Calculated properties

The etch step (*Ge)(*GeF)(*Si)SiF → the surface without it + SiF2(g) (SiF2 leaving, with its neighbour's F; once the site has reacted with 1 F2) on bare Si0.5Ge0.5(100), with buckled dimers (p(2×2)) (1.22 nm² cell) was studied in HSE06-D3(BJ)//r²SCAN+rVV10 (remark: not checked against measurements; for the first to leave a perfect terrace; it's only for a move to another site; one random arrangement of the alloy), where its reaction energy with the products still on the surface, before desorption equals 2.69 eV.
Within r²SCAN with semicore states, a Ga atom (bonded to 4 O at 1.83 to 1.90 Å) in a-GaZnO (Ga:Zn = 2:1) (defect-free, quenched sample 4) (remark: such values missed their lab check; a learned potential made the glass) is found to have a C_Q(⁷¹Ga) of 20.4 MHz.
Within optB88-vdW//rev-vdW-DF2, the reaction NH3* → NH2* + H* on Ru(0001) precovered with 2.9 CH2CHCH2 per nm² (1.02 nm² cell) (remark: the same calculation in rev-vdW-DF2 missed its lab check on clean surfaces' barriers) is found to have an Ea from the adsorbed reactant of 1.08 eV, a reverse Ea relative to isolated adsorbed products of 1.45 eV and a ΔETS relative to the clean surface (gas-phase reference for both) of 0.27 eV.
Within HSE06, Be on Si's site next to Sc on Si's site in 4H-SiC in P63mc (4H polytype, charge -2, spin 1/2, on the hexagonal site of Si and the quasi-cubic site of Si, about Cs symmetry, nucleus: Si with 4 C at 1.83 to 1.90 Å, 1.83 Å from the atom with the most spin, mean of 2 alike) (remark: the isotropic part lacks core polarization) is found to have a smallest-magnitude principal value of the ²⁹Si hyperfine tensor of 30.3 MHz, an intermediate-magnitude principal value of the ²⁹Si hyperfine tensor of 30.7 MHz and a largest-magnitude principal value of the ²⁹Si hyperfine tensor of 31.9 MHz.